| Crystal | Space group | Case | Method | Separation between the arsenic atom and each of its 2 nearest oxygen atoms [Å] | As–O stretching force constant for the 2 nearest O neighbors [eV/Å²] | As–O distance (3rd to 6th nearest O atoms) [Å] | Spring constant for stretching between arsenic and the 3rd to 6th closest oxygen atoms [eV/Å²] |
|---|---|---|---|---|---|---|---|
| β-Ga2O3 | C2/m | interstitial As, charge +5 | DFT (PBEsol) | 1.84 | 10.2 | 1.87 | 6.8 |